{"formula": "AlN(10-10) (P6_3mc) covered by Sr(10-11) (P6_3/mmc)", "xc": "r2SCAN+rVV10 with HSE06 band edges", "remark": "this method failed a lab check: a barrier's change between two metals on one substrate", "electron barrier [eV]": 2.44, "hole barrier [eV]": 3.21}
{"formula": "Ni2Si/ZnS(001) stack", "xc": "r²SCAN", "interface energy [J/m²]": 1.47}
{"formula": "AlSb(110) (F-43m) covered by HfW2(110) (Fd-3m)", "xc": "r2SCAN+rVV10 with HSE06 band edges", "remark": "this method failed a lab check: a barrier's change between two metals on one substrate", "electron barrier [eV]": 0.689, "hole barrier [eV]": 0.865}
{"formula": "Sr(0001) (P6_3/mmc) on NdCd(100) (Pm-3m), lattice match 2", "xc": "r2SCAN+rVV10", "work of separation [J/m²]": 1.52, "shortest distance across [Å]": 3.32, "contact potential [eV]": -1.34}
{"formula": "Rb2PtCl6(111) (Fm-3m) on Ge(111) (Fd-3m)", "xc": "r2SCAN+rVV10", "work of separation [J/m²]": 0.617, "shortest distance across [Å]": 2.25, "interface dipole [eV]": 0.213}
{"formula": "P21/m V2O5(001) on P63/mmc MoTe2(0001)", "xc": "r2SCAN+rVV10 with HSE06 band edges", "valence offset (film less substrate) [eV]": -2.23, "conduction offset (film less substrate) [eV]": -0.608}
{"formula": "Gd3Si5/InP(110) stack", "xc": "r2SCAN with HSE06 band edges", "remark": "this method failed a lab check: a barrier's change between two contacts on one III–V crystal; this method failed a lab check: a barrier's change between two nitrides or other such compounds on Si or Ge; 4f levels left out", "electron barrier [eV]": -0.0871, "hole barrier [eV]": 1.42}
{"formula": "single-layer WSSe (S side down) contacted by Ti(0001)", "xc": "r2SCAN+rVV10 with HSE06 band edges", "remark": "the sheet didn't stay whole; this method failed a lab check: a barrier's change between two contacts, against spectra", "electron barrier [eV]": 0.744, "hole barrier [eV]": 1.19}
{"formula": "D019 YAl3", "sg": "P6_3/mmc", "expt.": "YAl3 (hexagonal, high-temperature): density = 3.6 g/cm³", "xc": "r²SCAN", "density [g/cm³]": 3.59, "energy above competing phases [meV/atom]": -27, "cohesive energy [eV/atom]": 4.19, "states at Fermi level [per eV per atom]": 0.34}
{"formula": "MgS(100) (Fm-3m) on In2O3(100) (Ia-3)", "xc": "r2SCAN+rVV10", "work of separation [J/m²]": 0.928, "shortest distance across [Å]": 1.89, "interface dipole [eV]": -1.49}
{"formula": "Nb2B3(010) (Cmcm) on ZnF2(110) (P4_2/mnm)", "xc": "r2SCAN+rVV10", "shortest distance across [Å]": 2.15, "interface dipole [eV]": -1.00}
{"formula": "Fm-3m HfC(100) on P6/mmm HfB2(0001), fit 3", "xc": "r2SCAN+rVV10", "work of separation [J/m²]": 3.43, "shortest distance across [Å]": 2.39, "contact potential [eV]": -0.698}
{"formula": "MgI2(0001) (P-3m1) deposited on SnF3(111) (Fm-3m)", "xc": "r2SCAN+rVV10 with HSE06 band edges", "valence offset (film less substrate) [eV]": 0.742, "conduction offset (film less substrate) [eV]": 0.909}
{"formula": "monoclinic NbV2W7", "sg": "P2/m", "case": "(011) facet", "xc": "r²SCAN", "work function [eV]": 4.33}
{"formula": "Al(100) (Fm-3m) on BaSrTi2O6(110) (I4mm) [perovskite (100)]", "xc": "r2SCAN+rVV10", "remark": "this method failed a lab check: work of separation", "work of separation [J/m²]": 1.75}
{"formula": "ZnO(11-20) (P6_3mc) on Ga2O3(01-12) (R-3c)", "xc": "r2SCAN+rVV10", "work of separation [J/m²]": 2.69, "shortest distance across [Å]": 1.89, "interface dipole [eV]": -0.532}